When NaSbSe2 (Fm-3m) is measured, the band gap is 1.3 eV (298 K, approximate). orthorhombic NaSbSe₂ (space group Fdd2) was studied in hybrid DFT (HSE06), where its theoretical E_gap equals 1.5 eV. orthorhombic BaBiRb (space group Pnma) was studied in hybrid DFT (HSE06), where its theoretical minimum direct energy gap equals 0.70 eV, its ρ_calc equals 5.21 g/cc and its signed distance to the hull of all other phases (positive above) equals 71 meV per atom. Within r2SCAN+rVV10, NaBa3SiSb (space group P21/m) is found to have a V/N of 36 A^3/atom. Within PBEsol, from the optical spectrum, monoclinic IrRh₄Sc (space group C2/m) (wavelength: 633, thickness: 10) is found to have a Drude plasma frequency of 4.85 eV. RbHfF5 (space group Cmce) was studied in DFT (r2SCAN) (remark: without LO-TO splitting), where its highest Γ-point phonon frequency equals 625 cm⁻¹. CsK2Sb (space group Fm-3m) was studied in DFT (r2SCAN), where its magnetic moment equals 0.0 Bohr magnetons per atom. ScRhH (space group P4/mmm) was studied in DFT (r2SCAN), where its minimum over directions of the r2SCAN phonon-limited resistivity ρ at 300 K equals 3.21 uOhm cm, its ratio of the largest to the smallest principal resistivity calculated with r2SCAN equals 5.08, its ρph(77 K) from Ziman's formula with r2SCAN equals 1.03 uOhm cm, its phonon-limited temperature coefficient of resistivity α (r2SCAN, 300 K) equals 0.409 % per K, its Drude momentum relaxation time at T = 300 K calculated with r²SCAN equals 25.0 fs and its unscreened plasma frequency ωp from the r²SCAN functional equals 5.32 eV. Within r2SCAN+rVV10, monoclinic FH₅O₂ (space group C2/m) is found to have a formation energy per atom of -1.2 eV/atom. Within DFT (r2SCAN), tetragonal Cd₂La₃Sr (space group P4/mmm) is found to have a ρ_calc of 6.03 g/cc, a cohesive energy of the solid of 2.86 eV/atom and a DOS(EF) of 0.988 per eV per atom. hexagonal BeLiP₃Rh₆ (space group P-6m2) was studied in DFT (r2SCAN), where its V/N equals 13 A^3/atom. Within DFT (r2SCAN), tetragonal O₂PbY₂ (space group I4/mmm) is found to have a minimum directional plasma frequency of 0.55 eV, a ħω_p (largest principal component) of 6.04 eV, an RMS Fermi velocity vF,rms of 9.30 10⁵ m/s, a ρλ product of 21.8 10⁻¹⁶ Ω m², a (ρλ)_min (best transport axis) of 14.7 10⁻¹⁶ Ω m² and a ρ0λ along the worst transport axis of 642.7 10⁻¹⁶ Ω m². Within r2SCAN+rVV10, tetragonal AsRbRh (space group P4/nmm) is found to have a V/N of 30 A^3/atom. NaAuO2 (space group Pmna) was studied in hybrid DFT (HSE06), where its V/N equals 14 A^3/atom. Within linear response in PBEsol, orthorhombic BReW (space group Ima2) is found to have an electron-phonon coupling parameter λel-ph of 0.72. Within Boltzmann equation in PBEsol, KRhSeS (space group P3m1) (temperature: 300) is found to have an isotropic average of κph at T = 300 K from the Peierls-Boltzmann equation at the PBEsol level of 8.49 W/m·K. Within r2SCAN+rVV10, tetragonal ClCsF₂Pb (space group P4mm) is found to have a magnetic moment of 0.0 Bohr magnetons per atom. Mg2SiTe4 (space group Pnma) was studied in DFT (r2SCAN), where its V/N equals 30 A^3/atom. rhombohedral Br₃CsGe (space group R3m) was studied in DFT (r2SCAN), where its electronic part of the relative permittivity (εel) equals 5.07. orthorhombic BiCsF₄ (space group Pnma) was studied in rev-vdW-DF2, where its theoretical minimum direct energy gap equals 4.87 eV. tetragonal AgPb₂ (space group I4/mcm) was studied in DFT (r2SCAN), where its V/N equals 26 A^3/atom. Within r2SCAN, of the electrons alone, FeOCl-type ClHfN is found to have a Δn of 0.491 and a n of 2.158. hexagonal CaN₂Ti (space group P6₃/mmc) was studied in r2SCAN+rVV10, averaged at 300 K, where its average hole effective mass equals 0.71 m_e. Within DFT (r2SCAN), rhombohedral IrNaS₂ (space group R-3m) is found to have a ρ_calc of 6.53 g/cc, a signed distance to the hull of all other phases (positive above) of 16 meV per atom and a cohesive energy of the solid of 4.38 eV/atom. hexagonal H₉K₂Re (space group P-62m) was studied in DFT (r2SCAN), where its hydrostatic piezoelectric charge coefficient equals 0.0 pC/N, its max. piezoelectric shear coefficient d_shear equals 16.8 pC/N and its maximum thickness-shear mode (TSM) coupling k² equals 4.0 %.